First-principles data

## Dy2Cr2C3 (space group C2/m)
r2SCAN results
maximum atomic-sphere spin moment excluding 4f moments: 0.76 Bohr magnetons

## Nd6RuBr10 (space group P-1)
r2SCAN+rVV10 results
maximum atomic-sphere spin moment excluding 4f moments: 0.18 Bohr magnetons